First-principles data

Crystal	System	Method	Remark	Result
amorphous hydrogenated silicon carbide (a-SiC:H) containing 42 at.% hydrogen (Si$_{40}$C$_{44}$H$_{60}$ model)	reaction Si-CH3 + CH3OH → Si-OCH3 + CH4 of one molecule with one Si-CH3 bond, for cleavage of one typical Si–C bond of length 1.89 Å, Si center bound to 4 C, departing C bound to 3 H and 1 Si, angles at C of 111°, 111° and 112° to the bond	r2SCAN+rVV10	this method missed its lab check on reaction energies; the glass is a bond-switching model	Gibbs free energy of reaction at 25 °C with the byproduct released to the gas phase and each gas at 1 bar -1.05 eV; Gibbs free energy of reaction at 400 °C with the byproduct released to the gas phase and each gas at 1 bar -0.89 eV; Gibbs free energy of reaction at 900 °C with the byproduct released to the gas phase and each gas at 1 bar -0.67 eV
amorphous SiOCN network in which 11% of the atoms are hydrogen (simulation cell Si$_{40}$O$_{40}$N$_{18}$C$_{10}$H$_{14}$)	reaction Si-N + CH3OH → Si-OCH3 + H-N of one molecule with one Si-N bond, one 1.74 Å Si-N bond singled out for a low TS, attacked Si center bearing 1 O and 3 N, outgoing N attached to 3 Si with its other bonds 110° and 115° from the one that breaks	r2SCAN+rVV10	this method missed its lab check on reaction energies; the glass is a bond-switching model; the attacked bond doesn't fully break	ΔG$_{r}$ (T = 25 °C, p$_{i}$ = 1 bar for every gas) 0.35 eV; ΔG$_{r}$ (T = 400 °C, p$_{i}$ = 1 bar for every gas) 1.03 eV; ΔG$_{r}$ (T = 900 °C, p$_{i}$ = 1 bar for every gas) 1.88 eV
GeS$_{2}$ with an amorphous structure	reaction S-S + HBr → S-Br + H-S of one molecule with one S-S bond, at one 2.06 Å bond picked for a low product, with the attacked S bonded to 1 S and 1 Ge, and the leaving S to 1 S and 1 Ge at an angle of 114° to the bond	r2SCAN+rVV10	this method missed its lab check on reaction energies; a learned potential made the glass	ΔG$_{r}$ (T = 25 °C, p$_{i}$ = 1 bar for every gas) -0.13 eV; ΔG$_{r}$ (T = 400 °C, p$_{i}$ = 1 bar for every gas) 0.40 eV; ΔG$_{r}$ (T = 900 °C, p$_{i}$ = 1 bar for every gas) 1.08 eV
organosilicate glass (SiCOH) with 25% of the bridging O atoms replaced by CH$_{2}$ (Si$_{32}$C$_{16}$O$_{48}$H$_{32}$ supercell)	reaction Si-C + H2S → Si-SH + H-C of one molecule with one Si-C bond, one site picked for a low-lying TS, d(Si–C) = 1.87 Å, attacked Si bound to 2 O + 2 C, leaving C to 2 H + 2 Si, ∠Si–C–X = 109°, 110°, 111°	r2SCAN+rVV10	this method missed its lab check on reaction energies; the glass is a bond-switching model	ΔG$_{r}$ (T = 25 °C, p$_{i}$ = 1 bar for every gas) 1.00 eV; ΔG$_{r}$ (T = 400 °C, p$_{i}$ = 1 bar for every gas) 1.61 eV; ΔG$_{r}$ (T = 900 °C, p$_{i}$ = 1 bar for every gas) 2.38 eV
GeSe with an amorphous structure	reaction Ge-Ge + H2O → Ge-OH + H-Ge of one molecule with one Ge-Ge bond, for one 2.59 Å Ge–Ge bond giving a low transition state and a low product, where the attacked Ge has 2 Se and 1 Ge nearest neighbours and the leaving Ge has 3 Se and 1 Ge at 107°, 116° and 122° to the bond	r2SCAN+rVV10	this method missed its lab check on reaction energies; a learned potential made the glass	ΔG$_{r}$ (T = 25 °C, p$_{i}$ = 1 bar for every gas) 0.51 eV; ΔG$_{r}$ (T = 400 °C, p$_{i}$ = 1 bar for every gas) 1.07 eV; ΔG$_{r}$ (T = 900 °C, p$_{i}$ = 1 bar for every gas) 1.75 eV
La$_{2}$Si$_{2}$O$_{7}$ with an amorphous structure	reaction Si-O + H2 → Si-H + H-O of one molecule with one Si-O bond, for one 1.63 Å Si–O bond chosen for a low-energy transition state, attacked Si bonded to 4 O, leaving O bonded to 1 Si and 2 La at 99° and 124° to that bond	r2SCAN+rVV10	this method missed its lab check on reaction energies; a learned potential made the glass; other bonds change too; the search is unsure in glasses with a metal; includes a lasting rearrangement of the glass	ΔG$_{r}$ (T = 25 °C, p$_{i}$ = 1 bar for every gas) 1.05 eV; ΔG$_{r}$ (T = 400 °C, p$_{i}$ = 1 bar for every gas) 1.53 eV; ΔG$_{r}$ (T = 900 °C, p$_{i}$ = 1 bar for every gas) 2.17 eV
silicon oxycarbide (amorphous, 9 at% C, 0 at% H, model formula Si$_{42}$C$_{10}$O$_{64}$)	reaction Si-C + CH3OH → Si-OCH3 + H-C of one molecule with one Si-C bond, one 1.94 Å bond chosen for a low-energy saddle point, first shell 3 O + 1 C around the attacked Si and 4 Si around the leaving C, whose remaining bonds make angles of 106°, 110° and 114° with that bond	r2SCAN+rVV10	this method missed its lab check on reaction energies; the glass is a bond-switching model	ΔG$_{r}$ (T = 25 °C, p$_{i}$ = 1 bar for every gas) -0.66 eV; ΔG$_{r}$ (T = 400 °C, p$_{i}$ = 1 bar for every gas) 0.04 eV; ΔG$_{r}$ (T = 900 °C, p$_{i}$ = 1 bar for every gas) 0.93 eV
SrTiO$_{3}$ with an amorphous structure	reaction Sr-O + HF → Sr-F + H-O of one molecule with one Sr-O bond, for cleavage of one typical Sr–O bond of length 2.66 Å, Sr center bound to 6 O, departing O bound to 1 Ti and 3 Sr, angles at O of 96°, 98° and 107° to the bond	r2SCAN+rVV10	this method missed its lab check on reaction energies; a learned potential made the glass; other bonds change too; the search is unsure in glasses with a metal; the molecule falls apart with no barrier	ΔG$_{r}$ (T = 25 °C, p$_{i}$ = 1 bar for every gas) -0.58 eV; ΔG$_{r}$ (T = 400 °C, p$_{i}$ = 1 bar for every gas) 0.00 eV; ΔG$_{r}$ (T = 900 °C, p$_{i}$ = 1 bar for every gas) 0.75 eV
BPSG (Si$_{28}$B$_{6}$P$_{4}$O$_{75}$ model, Si:B:P = 14:3:2)	reaction P-O + HBr → P-Br + H-O of one molecule with one P-O bond, one representative bond, r = 1.56 Å, attacked atom P (neighbors O ×4), leaving atom O (neighbors P ×1, Si ×1, bond angle 143°)	r2SCAN+rVV10	this method missed its lab check on reaction energies; the glass is a bond-switching model; other bonds change too; includes a lasting rearrangement of the glass	ΔG$_{r}$ (T = 25 °C, p$_{i}$ = 1 bar for every gas) 1.64 eV; ΔG$_{r}$ (T = 400 °C, p$_{i}$ = 1 bar for every gas) 2.22 eV; ΔG$_{r}$ (T = 900 °C, p$_{i}$ = 1 bar for every gas) 2.95 eV
ZrSiO$_{4}$ with an amorphous structure	reaction Zr-O + NH3 → Zr-NH2 + H-O of one molecule with one Zr-O bond, for one representative 1.99 Å Zr–O bond, attacked Zr coordinated by 6 O, leaving O by 3 Zr, at 107° and 119° to the breaking bond	r2SCAN+rVV10	this method missed its lab check on reaction energies; a learned potential made the glass; other bonds change too; the search is unsure in glasses with a metal; the attacked bond doesn't fully break	ΔG$_{r}$ (T = 25 °C, p$_{i}$ = 1 bar for every gas) 1.63 eV; ΔG$_{r}$ (T = 400 °C, p$_{i}$ = 1 bar for every gas) 2.32 eV; ΔG$_{r}$ (T = 900 °C, p$_{i}$ = 1 bar for every gas) 3.19 eV
CaMgSi$_{2}$O$_{6}$ with an amorphous structure	reaction Ca-O + H2 → Ca-H + H-O of one molecule with one Ca-O bond, a single representative Ca–O bond, 2.33 Å, whose attacked Ca has 8 O nearest neighbours and whose leaving O has 1 Si, 1 Mg and 2 Ca at angles of 84°, 91° and 140° to it	r2SCAN+rVV10	this method missed its lab check on reaction energies; a learned potential made the glass; other bonds change too; the search is unsure in glasses with a metal	ΔG$_{r}$ (T = 25 °C, p$_{i}$ = 1 bar for every gas) 2.47 eV; ΔG$_{r}$ (T = 400 °C, p$_{i}$ = 1 bar for every gas) 2.97 eV; ΔG$_{r}$ (T = 900 °C, p$_{i}$ = 1 bar for every gas) 3.66 eV
amorphous Al3O3N	reaction Al-N + H2 → Al-H + H-N of one molecule with one Al-N bond, at one 1.89 Å bond picked as typical, with the attacked Al bonded to 1 O and 3 N, and the leaving N to 4 Al at angles of 82°, 88° and 114° to the bond	r2SCAN+rVV10	this method missed its lab check on reaction energies; a learned potential made the glass; other bonds change too; the search is unsure in glasses with a metal; the attacked bond doesn't fully break	ΔG$_{r}$ (T = 25 °C, p$_{i}$ = 1 bar for every gas) 2.17 eV; ΔG$_{r}$ (T = 400 °C, p$_{i}$ = 1 bar for every gas) 2.67 eV; ΔG$_{r}$ (T = 900 °C, p$_{i}$ = 1 bar for every gas) 3.36 eV
Ta$_{2}$O$_{5}$ with an amorphous structure	reaction Ta-O + H2S → Ta-SH + H-O of one molecule with one Ta-O bond, for one representative 2.02 Å Ta–O bond, attacked Ta coordinated by 6 O, leaving O by 2 Ta, Ta–O–Ta angle 167°	r2SCAN+rVV10	this method missed its lab check on reaction energies; a learned potential made the glass; other bonds change too; the search is unsure in glasses with a metal; the attacked bond doesn't fully break	ΔG$_{r}$ (T = 25 °C, p$_{i}$ = 1 bar for every gas) 1.55 eV; ΔG$_{r}$ (T = 400 °C, p$_{i}$ = 1 bar for every gas) 2.23 eV; ΔG$_{r}$ (T = 900 °C, p$_{i}$ = 1 bar for every gas) 3.08 eV
amorphous SiO$_{2}$ containing one OH for every six silicon atoms (simulated as Si$_{36}$O$_{75}$H$_{6}$)	reaction Si-OH + HBr → Si-Br + H2O of one molecule with one Si-OH bond, single site chosen for a low-energy product: bond length 1.62 Å, Si under attack bound to 4 O, departing O bound to 1 H and 1 Si with a bond angle of 118°	r2SCAN+rVV10	this method missed its lab check on reaction energies; the glass is a bond-switching model	Gibbs free energy of reaction at 25 °C with the byproduct released to the gas phase and each gas at 1 bar 0.24 eV; Gibbs free energy of reaction at 400 °C with the byproduct released to the gas phase and each gas at 1 bar 0.22 eV; Gibbs free energy of reaction at 900 °C with the byproduct released to the gas phase and each gas at 1 bar 0.20 eV